Relaxed structures from a DFT study of a Si vacancy near the interface of SiO2 on Si0.75Ge0.25(001) strained to Si

They can include metastable forms and reference structures, such as a clean host or a free molecule. Learned potentials proposed many of the starting structures, and made any amorphous part.

A periodic cell (Ge20H6O69Si112, charge +2), relaxed in r2SCAN:
207
Lattice="10.8886 0 0 0 10.8886 0 0.5327 0.1803 30.2467" pbc="T T T"
O 2.808 8.263 0.172
O 8.326 2.777 0.27
Si 4.408 4.171 0.625
Si 1.646 7.164 0.584
Si 3.935 9.383 0.631
Si 1.277 1.353 0.693
Si 9.147 9.173 0.75
Si 7.251 1.626 0.762
Si 9.442 3.851 0.839
Si 7.455 7.443 0.769
Si 2.818 5.481 1.848
Si 2.821 0.116 1.973
Si 8.325 5.597 1.991
Si 0.098 8.28 1.984
Si 5.584 8.271 1.956
Si 8.3 0.032 2.109
Si 5.686 2.84 2.066
Si 0.056 2.681 2.181
Si 4.213 1.483 3.33
Si 1.506 4.148 3.321
Si 4.202 6.847 3.263
Si 6.995 4.227 3.411
Si 9.702 6.888 3.394
Si 1.469 9.643 3.359
Si 6.857 9.625 3.415
Si 9.618 1.361 3.521
Si 2.885 2.849 4.731
Si 2.878 8.255 4.669
Si 8.301 8.274 4.742
Ge 5.515 0.103 4.798
Si 8.322 2.837 4.799
Ge 0.156 5.496 4.775
Ge 5.538 5.533 4.772
Ge 0.125 0.035 4.875
Ge 1.544 6.925 6.147
Si 4.168 9.585 6.149
Ge 1.528 1.506 6.183
Ge 6.933 1.494 6.182
Si 4.191 4.171 6.185
Si 9.672 4.151 6.187
Ge 6.943 6.93 6.176
Si 9.608 9.577 6.22
Si 2.86 0.068 7.543
Si 8.323 5.517 7.542
Si 8.279 0.091 7.6
Si 5.563 2.838 7.575
Si 0.15 2.862 7.609
Si 2.883 5.561 7.587
Si 5.546 8.29 7.577
Si 11.017 8.256 7.558
Si 4.199 1.454 8.881
Si 9.648 1.486 8.918
Si 6.957 4.18 8.907
Si 9.656 6.903 8.894
Si 1.504 9.607 8.912
Si 1.515 4.246 8.975
Si 4.208 6.939 8.977
Si 6.882 9.646 8.964
Si 2.915 2.845 10.249
Ge 11.03 0.076 10.313
Si 8.326 2.856 10.304
Ge 5.61 5.544 10.329
Si 8.305 8.243 10.26
Ge 5.459 0.095 10.387
Ge 11.018 5.642 10.397
Si 2.855 8.324 10.375
Si 9.62 9.586 11.596
Ge 1.576 1.502 11.663
Ge 6.932 1.497 11.68
Si 4.251 4.135 11.672
Si 9.639 4.234 11.7
Ge 6.988 6.94 11.766
Ge 1.529 7.048 11.91
Si 4.074 9.659 11.879
Si 11.057 2.883 12.945
Si 8.259 10.855 12.971
Si 5.623 2.881 13.143
Si 2.942 5.459 13.097
Si 5.544 8.287 13.108
Si 8.408 5.584 13.169
Si 2.717 0.192 13.327
Si 0.656 8.229 14.004
Si 9.762 1.327 14.067
Si 1.559 4.084 14.418
Si 4.292 6.831 14.435
Si 4.321 1.482 14.51
Si 7.06 4.184 14.515
Si 6.957 9.563 14.474
Si 0.548 10.552 14.577
Si 9.77 6.785 14.716
Si 8.403 2.533 15.606
Si 2.586 7.95 15.61
Si 2.939 2.783 15.846
Ge 5.729 5.634 15.949
Si 8.374 8.273 15.881
Ge 5.553 10.876 15.936
Ge 11.066 5.204 16.01
O 10.981 10.714 16.481
O 2.019 1.674 16.709
Si 3.786 9.506 16.934
Si 10.059 3.293 17.018
Si 7.343 1.107 17.133
Si 4.125 4.386 17.176
Si 1.809 6.415 17.243
Si 9.603 9.8 17.165
Si 0.527 1.381 17.254
Ge 6.927 7.209 17.53
O 8.547 10.956 17.61
H 2.902 10.419 17.705
O 3.001 5.425 17.776
O 6.947 1.999 18.429
H 9.68 3.54 18.428
O 5.013 3.778 18.389
O 10.165 8.991 18.444
O 1.169 7.154 18.538
Si 5.207 8.543 18.531
O 0.414 0.922 18.778
Si 6.396 3.356 19.123
O 7.554 4.504 19.079
O 9.604 6.443 19.151
Si 10.694 7.655 19.24
O 5.739 9.896 19.311
Si 8.028 6.044 19.392
O 4.641 7.527 19.687
Si 11.031 1.146 20.367
O 5.992 3.053 20.636
O 9.437 1.14 20.702
O 11.042 8.114 20.74
O 0.821 2.547 20.752
Si 5.637 10.393 20.868
O 4.696 0.798 21.049
O 7.803 6.312 20.981
O 0.798 10.73 21.073
O 3.373 3.029 21.176
Si 4.532 7.652 21.314
O 7.122 10.79 21.332
Si 4.798 2.355 21.483
O 1.623 4.942 21.598
Si 1.869 3.326 21.714
O 3.017 7.272 21.725
O 4.97 9.169 21.7
Si 10.984 9.416 21.717
Si 8.616 0.244 21.798
O 9.413 9.733 21.958
O 5.513 6.627 22.07
Si 7.008 6.12 22.399
Si 2.331 6.052 22.547
O 7.006 4.571 22.878
O 5.245 2.552 23.023
O 0.836 9.117 23.106
O 8.593 1.033 23.195
O 1.595 2.744 23.193
O 3.496 5.254 23.335
O 7.615 7.014 23.604
O 1.324 6.624 23.665
Si 6.223 3.539 23.866
H 1.987 3.163 23.966
Si 0.643 7.974 24.234
O 9.977 7.68 24.428
Si 8.083 1.25 24.707
O 7.216 2.616 24.737
O 5.353 4.413 24.911
Si 3.927 5.16 24.883
Si 8.53 7.232 24.928
O 7.201 10.842 25.153
O 2.756 4.251 25.547
O 4.047 6.626 25.541
O 1.273 8.46 25.623
O 9.372 1.469 25.664
O 8.647 5.828 25.744
O 7.966 8.407 25.901
O 5.445 8.879 25.948
H 2.71 10.529 25.948
Si 6.892 9.598 26.153
O 0.765 2.746 26.376
Si 4.551 7.707 26.641
Si 2.098 9.399 26.655
Si 10.16 2.269 26.823
Si 2.04 3.619 26.846
O 9.34 3.628 27.188
Si 8.952 5.208 27.208
O 3.262 8.441 27.295
O 3.114 2.666 27.588
O 5.286 4.205 27.661
O 5.421 6.882 27.745
O 6.934 10.229 27.659
O 1.641 4.831 27.833
O 1.101 9.983 27.797
O 10.181 6.057 27.881
O 5.378 1.502 27.977
O 10.339 1.219 28.056
O 7.615 5.386 28.098
Si 4.569 2.871 28.252
Si 6.027 5.497 28.327
Si 6.164 0.289 28.717
Si 0.573 5.596 28.766
Si 11.024 10.823 28.78
O 9.916 9.816 29.425
O 1.359 6.81 29.507
O 5.112 10.261 29.55
H 7.711 7.372 29.583
O 7.224 0.994 29.715
O 4.429 3.167 29.849
O 10.902 4.547 29.858
O 5.754 5.437 29.939
H 2.342 2.501 29.979
O 0.954 0.431 30.087

A periodic cell (Ge20H6O69Si112, charge +1, net moment 1 μB), relaxed in r2SCAN:
207
Lattice="10.8886 0 0 0 10.8886 0 0.5327 0.1803 30.2467" pbc="T T T"
O 2.834 8.248 0.15
O 8.354 2.753 0.258
Si 4.434 4.154 0.63
Si 1.672 7.154 0.575
Si 3.962 9.368 0.604
Si 1.299 1.337 0.692
Si 7.471 7.422 0.744
Si 9.164 9.147 0.728
Si 7.279 1.607 0.758
Si 9.464 3.833 0.829
Si 2.835 5.463 1.835
Si 5.604 8.252 1.932
Si 2.85 0.094 1.951
Si 8.337 5.575 1.967
Si 0.116 8.256 1.964
Si 5.709 2.814 2.059
Si 8.326 10.892 2.095
Si 0.081 2.668 2.172
Si 4.223 6.826 3.24
Si 4.236 1.45 3.311
Si 1.527 4.128 3.31
Si 1.495 9.612 3.322
Si 7.021 4.2 3.389
Si 9.721 6.857 3.366
Si 6.877 9.598 3.395
Si 9.646 1.332 3.501
Si 2.89 8.226 4.647
Si 2.9 2.81 4.707
Ge 5.554 5.503 4.741
Si 8.32 8.237 4.713
Ge 5.531 0.072 4.781
Si 8.337 2.804 4.776
Ge 0.163 5.463 4.757
Ge 0.155 10.876 4.841
Ge 1.548 1.45 6.148
Si 4.213 4.13 6.145
Ge 1.554 6.89 6.115
Ge 6.966 6.89 6.138
Si 4.177 9.552 6.125
Ge 6.955 1.456 6.16
Si 9.687 4.108 6.167
Si 9.637 9.532 6.181
Si 8.313 0.048 7.547
Si 5.576 2.807 7.543
Si 2.888 5.505 7.534
Si 8.326 5.474 7.518
Si 0.139 8.204 7.536
Si 5.559 8.246 7.525
Si 2.876 10.924 7.538
Si 0.151 2.783 7.562
Si 4.229 1.429 8.868
Si 9.665 1.42 8.908
Si 1.528 4.147 8.889
Si 6.968 4.134 8.893
Si 9.666 6.836 8.874
Si 4.223 6.881 8.902
Si 1.506 9.563 8.884
Si 6.933 9.581 8.885
Si 2.914 2.81 10.238
Si 8.288 8.186 10.215
Ge 5.565 0.066 10.295
Si 8.329 2.804 10.286
Ge 5.588 5.492 10.292
Ge 11.023 5.482 10.303
Si 2.878 8.25 10.286
Ge 11.007 10.895 10.294
Ge 1.571 1.439 11.611
Si 9.599 9.478 11.619
Ge 6.966 1.461 11.708
Si 4.228 4.127 11.684
Si 9.654 4.13 11.712
Ge 1.526 6.889 11.711
Ge 6.973 6.872 11.72
Si 4.197 9.6 11.699
Si 11.063 2.748 13
Si 8.308 10.85 13.003
Si 2.854 0.081 13.092
Si 5.58 2.829 13.113
Si 2.912 5.495 13.077
Si 8.341 5.495 13.138
Si 10.955 8.222 13.074
Si 5.574 8.277 13.064
Si 9.883 1.144 14.225
Si 1.216 9.813 14.336
Si 1.533 4.097 14.364
Si 4.181 6.979 14.414
Si 4.231 1.454 14.46
Si 6.999 4.12 14.496
Si 9.668 6.857 14.546
Si 6.941 9.583 14.461
Si 8.434 2.5 15.62
Si 2.599 8.326 15.699
Si 2.842 2.774 15.831
Ge 11.03 5.335 15.851
Ge 5.652 5.679 15.884
Si 8.393 8.364 15.886
Ge 5.526 10.928 15.888
O 1.882 1.697 16.663
Si 10.024 3.46 16.989
O 10.655 10.95 16.964
Si 7.219 1.17 17.141
Si 4.003 4.483 17.117
Si 1.698 6.617 17.101
Si 3.897 9.634 17.109
Si 0.429 1.519 17.384
Si 9.43 9.932 17.359
Ge 6.93 7.215 17.474
O 2.892 5.602 17.597
O 8.191 10.906 17.796
H 3.049 10.587 17.877
H 9.553 3.845 18.335
O 6.693 2.117 18.351
O 4.83 3.982 18.427
O 1.02 7.284 18.42
Si 5.301 8.567 18.603
O 9.883 9.012 18.628
O 0.597 1.403 18.977
Si 6.203 3.455 19.107
O 7.416 4.539 19.119
O 9.56 6.4 19.178
Si 10.579 7.672 19.248
Si 7.965 6.061 19.374
O 5.871 9.866 19.447
O 4.716 7.525 19.739
Si 10.989 1.214 20.49
O 5.812 3.107 20.617
O 9.369 1.082 20.681
O 11.037 8.059 20.75
O 7.75 6.363 20.967
Si 5.631 10.389 20.969
O 0.738 10.703 21.024
O 4.665 0.783 21.081
O 0.6 2.528 21.25
O 3.232 2.931 21.297
Si 4.538 7.649 21.355
Si 4.709 2.342 21.514
O 7.063 10.824 21.552
O 3.021 7.231 21.724
Si 10.955 9.384 21.686
Si 8.612 0.209 21.835
O 1.58 4.919 21.761
O 4.916 9.173 21.776
O 9.379 9.676 21.948
Si 1.802 3.307 21.974
O 5.511 6.653 22.163
Si 7.016 6.13 22.4
Si 2.354 6.053 22.613
O 7.021 4.569 22.852
O 5.235 2.558 23.033
O 0.825 9.125 23.08
O 8.743 0.997 23.234
O 3.54 5.255 23.376
O 1.697 2.816 23.503
O 7.671 6.998 23.604
Si 6.252 3.531 23.841
O 1.414 6.675 23.763
H 2.186 3.276 24.193
Si 0.679 8.025 24.249
O 10.026 7.678 24.471
Si 8.145 1.243 24.705
O 7.264 2.599 24.684
O 5.419 4.408 24.922
Si 3.999 5.164 24.911
Si 8.57 7.223 24.93
O 7.248 10.84 25.148
O 2.835 4.266 25.607
O 4.117 6.631 25.561
O 1.3 8.583 25.616
O 9.398 1.473 25.706
O 8.674 5.818 25.749
O 7.993 8.395 25.902
O 5.479 8.895 25.967
H 2.805 10.588 26.018
Si 6.936 9.6 26.149
O 0.798 2.763 26.417
Si 4.592 7.72 26.66
Si 2.155 9.451 26.676
Si 10.193 2.277 26.852
Si 2.082 3.621 26.878
O 9.363 3.629 27.213
Si 8.977 5.207 27.214
O 3.289 8.445 27.297
O 3.146 2.649 27.607
O 5.308 4.211 27.67
O 6.987 10.231 27.653
O 5.451 6.894 27.776
O 1.162 10.017 27.829
O 1.687 4.837 27.859
O 10.211 6.057 27.878
O 5.423 1.502 27.966
O 10.372 1.228 28.087
O 7.639 5.388 28.103
Si 4.605 2.865 28.256
Si 6.053 5.499 28.34
Si 6.198 0.28 28.705
Si 0.597 5.595 28.769
Si 11.046 10.822 28.799
O 9.935 9.792 29.401
O 1.371 6.817 29.5
O 5.135 10.245 29.517
H 7.723 7.368 29.557
O 7.251 0.976 29.712
O 10.924 4.537 29.849
H 2.354 2.454 29.942
O 4.46 3.149 29.852
O 5.784 5.423 29.95
O 0.937 0.409 30.135

A periodic cell (Ge20H6O69Si112), relaxed in r2SCAN:
207
Lattice="10.8886 0 0 0 10.8886 0 0.5327 0.1803 30.2467" pbc="T T T"
O 2.836 8.246 0.148
O 8.351 2.756 0.254
Si 4.434 4.154 0.649
Si 1.675 7.153 0.592
Si 3.961 9.366 0.62
Si 1.305 1.343 0.713
Si 9.171 9.15 0.749
Si 7.279 1.61 0.773
Si 9.46 3.832 0.841
Si 7.478 7.428 0.759
Si 2.834 5.462 1.838
Si 5.604 8.254 1.938
Si 2.853 0.093 1.96
Si 8.341 5.576 1.971
Si 0.122 8.254 1.971
Si 5.713 2.815 2.064
Si 8.323 10.896 2.099
Si 0.072 2.666 2.181
Si 4.238 1.451 3.323
Si 1.525 4.126 3.318
Si 4.226 6.824 3.251
Si 1.497 9.611 3.338
Si 7.025 4.202 3.402
Si 9.724 6.857 3.376
Si 6.877 9.6 3.406
Si 9.644 1.327 3.519
Si 2.893 8.225 4.644
Si 2.9 2.811 4.705
Ge 5.554 5.498 4.741
Si 8.322 8.239 4.71
Ge 5.531 0.071 4.784
Si 8.339 2.804 4.775
Ge 0.163 5.462 4.759
Ge 0.155 10.875 4.844
Ge 1.556 6.892 6.12
Ge 6.967 6.891 6.14
Si 4.175 9.55 6.132
Ge 1.551 1.452 6.154
Ge 6.957 1.459 6.166
Si 4.211 4.128 6.152
Si 9.686 4.106 6.174
Si 9.637 9.531 6.189
Si 8.314 0.049 7.542
Si 5.575 2.805 7.538
Si 2.888 5.505 7.528
Si 8.324 5.475 7.511
Si 0.138 8.203 7.531
Si 5.562 8.245 7.518
Si 2.875 10.924 7.532
Si 0.152 2.783 7.558
Si 4.228 1.428 8.869
Si 9.665 1.42 8.908
Si 1.528 4.148 8.889
Si 6.965 4.136 8.89
Si 9.665 6.834 8.873
Si 4.224 6.881 8.9
Si 1.504 9.564 8.884
Si 6.933 9.581 8.884
Si 2.913 2.809 10.227
Si 8.29 8.187 10.204
Ge 5.564 0.064 10.286
Si 8.329 2.806 10.276
Ge 5.586 5.49 10.284
Ge 11.021 5.48 10.294
Si 2.879 8.25 10.275
Ge 11.006 10.895 10.289
Ge 1.57 1.44 11.609
Si 9.597 9.479 11.617
Ge 6.962 1.463 11.699
Si 4.225 4.125 11.678
Si 9.651 4.132 11.706
Ge 1.528 6.888 11.703
Ge 6.973 6.874 11.711
Si 4.198 9.598 11.693
Si 11.058 2.749 12.99
Si 8.303 10.854 12.993
Si 2.855 0.078 13.083
Si 5.577 2.827 13.103
Si 2.91 5.493 13.066
Si 8.34 5.497 13.128
Si 10.958 8.221 13.065
Si 5.575 8.276 13.054
Si 9.868 1.156 14.214
Si 1.229 9.8 14.328
Si 1.529 4.097 14.358
Si 4.183 6.975 14.4
Si 4.229 1.452 14.456
Si 6.995 4.122 14.482
Si 9.668 6.858 14.539
Si 6.939 9.585 14.455
Si 8.425 2.504 15.61
Si 2.605 8.317 15.689
Si 2.839 2.774 15.819
Ge 11.027 5.337 15.839
Ge 5.65 5.676 15.872
Si 8.396 8.367 15.873
Ge 5.524 10.927 15.881
O 1.885 1.703 16.671
Si 10.018 3.462 16.976
O 10.664 10.947 16.98
Si 7.216 1.17 17.131
Si 3.999 4.481 17.105
Si 1.697 6.612 17.089
Si 3.898 9.629 17.102
Si 0.426 1.527 17.378
Si 9.43 9.933 17.351
Ge 6.93 7.216 17.462
O 2.889 5.598 17.597
O 8.193 10.91 17.791
H 3.046 10.574 17.876
H 9.55 3.845 18.324
O 6.693 2.113 18.35
O 4.825 3.98 18.42
O 1.017 7.281 18.411
Si 5.303 8.563 18.595
O 9.875 9.009 18.625
O 0.589 1.432 18.978
Si 6.199 3.454 19.098
O 7.41 4.539 19.121
O 9.557 6.395 19.178
Si 10.575 7.668 19.236
Si 7.959 6.063 19.366
O 5.875 9.859 19.449
O 4.721 7.522 19.739
Si 10.983 1.217 20.486
O 5.806 3.107 20.61
O 9.364 1.085 20.685
O 11.034 8.053 20.74
O 7.747 6.364 20.964
Si 5.63 10.384 20.966
O 0.73 10.698 21.005
O 4.664 0.779 21.079
O 0.598 2.515 21.272
O 3.229 2.924 21.3
Si 4.54 7.646 21.352
Si 4.709 2.339 21.51
O 7.059 10.822 21.558
O 3.023 7.223 21.722
Si 10.951 9.38 21.671
Si 8.61 0.207 21.835
O 1.578 4.911 21.769
O 4.912 9.171 21.776
O 9.376 9.672 21.937
Si 1.802 3.3 21.984
O 5.512 6.655 22.169
Si 7.018 6.131 22.398
Si 2.353 6.05 22.614
O 7.022 4.57 22.85
O 5.239 2.556 23.028
O 0.823 9.126 23.065
O 8.745 0.986 23.238
O 3.537 5.254 23.382
O 1.708 2.814 23.515
O 7.678 6.996 23.603
Si 6.253 3.53 23.838
O 1.408 6.679 23.757
H 2.188 3.282 24.206
Si 0.679 8.033 24.242
O 10.026 7.693 24.471
Si 8.148 1.241 24.709
O 7.267 2.597 24.677
O 5.418 4.404 24.919
Si 3.999 5.163 24.918
Si 8.573 7.227 24.933
O 7.248 10.841 25.155
O 2.834 4.267 25.613
O 4.121 6.631 25.561
O 1.312 8.597 25.599
O 9.403 1.479 25.703
O 8.686 5.824 25.751
O 7.99 8.398 25.902
O 5.478 8.895 25.972
H 2.813 10.594 26.03
Si 6.934 9.602 26.16
O 0.8 2.765 26.422
Si 4.592 7.718 26.667
Si 2.155 9.455 26.679
Si 10.194 2.278 26.858
Si 2.083 3.623 26.891
O 9.361 3.631 27.208
Si 8.981 5.211 27.221
O 3.284 8.441 27.294
O 3.149 2.651 27.612
O 5.309 4.21 27.671
O 6.984 10.234 27.66
O 5.45 6.891 27.777
O 1.149 10.015 27.818
O 1.687 4.841 27.864
O 10.216 6.056 27.882
O 5.422 1.5 27.969
O 10.369 1.224 28.085
O 7.638 5.391 28.096
Si 4.609 2.864 28.267
Si 6.053 5.497 28.35
Si 6.196 0.281 28.721
Si 0.598 5.594 28.786
Si 11.049 10.823 28.808
O 9.943 9.797 29.416
O 1.373 6.815 29.51
O 5.133 10.243 29.524
H 7.732 7.377 29.57
O 7.251 0.982 29.717
O 4.469 3.15 29.857
O 10.919 4.528 29.851
H 2.365 2.473 29.977
O 5.785 5.42 29.954
O 0.962 0.421 30.12

A periodic cell (Ge20H6O69Si112, charge -4), relaxed in r2SCAN:
207
Lattice="10.8886 0 0 0 10.8886 0 0.5327 0.1803 30.2467" pbc="T T T"
O 2.824 8.265 0.118
O 8.334 2.768 0.231
Si 1.681 7.18 0.648
Si 4.422 4.168 0.687
Si 3.943 9.366 0.675
Si 1.335 1.374 0.757
Si 7.269 1.634 0.81
Si 7.496 7.46 0.836
Si 9.174 9.171 0.806
Si 9.436 3.819 0.899
Si 2.828 5.476 1.87
Si 2.848 0.096 2
Si 8.347 5.578 2.009
Si 0.108 8.275 2.019
Si 5.586 8.273 1.973
Si 8.302 0.018 2.129
Si 5.705 2.84 2.098
Si 0.042 2.639 2.209
Si 1.515 4.113 3.328
Si 4.2 6.861 3.293
Si 4.217 1.484 3.357
Si 7.026 4.22 3.446
Si 9.702 6.883 3.418
Si 1.494 9.626 3.395
Si 6.866 9.607 3.444
Si 9.594 1.35 3.572
Si 2.881 2.834 4.733
Si 2.88 8.24 4.691
Si 8.305 8.256 4.73
Ge 5.504 0.077 4.816
Si 8.31 2.832 4.825
Ge 0.138 5.457 4.781
Ge 5.533 5.519 4.781
Ge 0.124 10.902 4.889
Ge 1.52 1.502 6.215
Ge 6.93 1.473 6.215
Si 9.66 4.126 6.236
Si 4.182 4.15 6.199
Ge 1.532 6.901 6.164
Ge 6.953 6.925 6.199
Si 9.607 9.538 6.226
Si 4.15 9.565 6.194
Si 2.826 0.045 7.57
Si 8.293 0.054 7.579
Si 5.532 2.817 7.574
Si 11.011 2.839 7.644
Si 2.863 5.52 7.582
Si 8.305 5.495 7.567
Si 10.989 8.214 7.567
Si 5.537 8.267 7.587
Si 4.164 1.452 8.899
Si 6.94 4.141 8.92
Si 9.637 6.871 8.944
Si 1.46 9.573 8.933
Si 9.644 1.424 8.954
Si 1.502 4.221 9.001
Si 4.18 6.907 8.963
Si 6.926 9.603 8.953
Ge 5.484 0.07 10.303
Si 2.856 2.81 10.3
Si 8.301 2.81 10.303
Ge 5.556 5.489 10.32
Si 8.297 8.227 10.302
Si 2.838 8.289 10.346
Ge 11.02 5.611 10.44
Ge 10.974 10.904 10.367
Ge 1.589 1.385 11.723
Ge 6.856 1.494 11.694
Si 4.181 4.141 11.727
Si 9.656 4.128 11.722
Ge 6.946 6.878 11.752
Si 9.61 9.492 11.774
Si 4.102 9.674 11.765
Ge 1.491 7.1 11.959
Si 11.035 2.739 13.02
Si 5.465 8.253 13.035
Si 8.147 10.856 12.959
Si 2.882 5.506 13.123
Si 8.351 5.479 13.125
Si 5.514 2.83 13.166
Si 2.677 10.803 13.285
Si 10.993 8.546 13.524
Si 9.637 1.231 14.174
Si 1.544 4.059 14.407
Si 6.843 9.515 14.43
Si 4.182 1.359 14.453
Si 6.996 4.136 14.489
Si 4.166 6.95 14.481
Si 9.675 6.805 14.559
Si 10.884 10.381 15.205
Si 8.376 2.571 15.636
Si 2.528 8.161 15.682
Si 3.041 2.865 15.849
Ge 5.704 5.684 15.829
Si 8.161 8.102 15.802
Ge 11.1 5.35 15.898
Ge 5.52 10.872 15.915
O 1.059 0.402 16.127
Si 10.147 3.393 16.893
Si 9.435 9.606 16.934
Si 7.343 1.061 17.09
Si 4.201 4.461 17.07
Si 3.852 9.514 17.052
Si 0.812 1.627 17.181
O 2.301 2.273 17.247
Si 1.911 6.481 17.179
Ge 6.848 7.102 17.509
O 8.478 10.832 17.537
O 3.027 5.396 17.758
H 3.067 10.469 17.893
H 9.812 3.616 18.327
O 5.085 3.8 18.294
O 10.089 8.871 18.282
O 6.94 1.897 18.462
O 1.177 7.063 18.542
O 0.357 1.011 18.637
Si 5.28 8.531 18.563
Si 6.411 3.302 19.052
O 7.61 4.404 19.123
Si 10.664 7.599 19.104
O 9.591 6.365 19.16
Si 8.007 5.983 19.328
O 5.928 9.805 19.439
O 4.703 7.532 19.772
Si 10.984 1.168 20.208
O 5.939 3.047 20.58
O 10.985 8.109 20.625
O 9.403 1.168 20.657
O 0.774 2.542 20.726
O 7.754 6.283 20.945
Si 5.667 10.384 20.917
O 0.74 10.737 20.925
O 4.668 0.765 21.021
O 3.333 2.994 21.179
Si 4.775 2.33 21.42
Si 4.567 7.67 21.367
O 7.077 10.9 21.509
O 1.616 4.941 21.584
Si 10.943 9.414 21.56
Si 1.824 3.314 21.671
Si 8.63 0.28 21.783
O 3.044 7.278 21.769
O 4.978 9.19 21.795
O 9.382 9.739 21.874
O 5.524 6.659 22.191
Si 7.03 6.109 22.378
Si 2.322 6.051 22.53
O 7.006 4.556 22.867
O 5.229 2.532 22.971
O 0.809 9.129 22.96
O 8.731 1.022 23.216
O 1.533 2.765 23.17
O 3.455 5.231 23.347
O 1.292 6.647 23.625
O 7.71 6.969 23.584
Si 6.209 3.507 23.816
H 1.941 3.196 23.927
Si 0.663 8.046 24.143
O 10.01 7.781 24.462
Si 8.127 1.241 24.693
O 7.211 2.576 24.674
O 5.336 4.363 24.878
Si 3.93 5.147 24.88
Si 8.579 7.242 24.925
O 7.25 10.825 25.139
O 4.1 6.622 25.508
O 1.376 8.592 25.469
O 2.755 4.28 25.581
O 9.379 1.505 25.682
O 8.744 5.849 25.746
O 7.957 8.391 25.896
O 5.456 8.888 25.955
H 2.817 10.588 26.013
Si 6.908 9.605 26.17
O 0.784 2.758 26.389
Si 4.566 7.699 26.637
Si 2.134 9.443 26.626
Si 10.179 2.284 26.854
Si 2.053 3.632 26.889
O 9.361 3.65 27.19
Si 8.993 5.235 27.235
O 3.249 8.418 27.246
O 3.143 2.675 27.591
O 5.314 4.201 27.65
O 5.419 6.87 27.738
O 1.076 9.99 27.713
O 6.946 10.251 27.655
O 1.638 4.834 27.866
O 10.215 6.07 27.913
O 5.387 1.491 27.974
O 10.356 1.218 28.053
O 7.619 5.414 28.052
Si 4.599 2.871 28.279
Si 6.038 5.491 28.353
Si 6.172 0.29 28.763
Si 0.587 5.596 28.847
Si 11.08 10.837 28.797
O 1.39 6.805 29.543
O 9.996 9.847 29.463
O 5.12 10.244 29.552
O 7.231 1.018 29.723
H 7.714 7.374 29.652
O 4.473 3.175 29.852
O 10.889 4.524 29.879
O 5.772 5.42 29.942
O 1.127 0.49 29.973
H 2.392 2.597 30.114
